Computed values

1. cubic NbRhSb (F-43m): DFT (r2SCAN) Nb 4d PDOS at E_F (states/eV/Nb atom) 1.26, Rh 4d PDOS at E_F (states/eV/Rh atom) 0.44, Sb 5s PDOS at E_F (states/eV/Sb atom) 0.019, Sb 5p PDOS at E_F (states/eV/Sb atom) 0.13
2. tetragonal Y4HfZn5 (P4/mmm): DFT (r2SCAN) calculated bandgap energy 0.00 eV